When AgCuO (Cmme) is calculated with PBEsol (remark: doubtful: the cell and its end members may not have kept one structure), the alloy formation enthalpy from the Pn-3m parent compounds Cu2O and Ag2O is -28.09 meV atom⁻¹.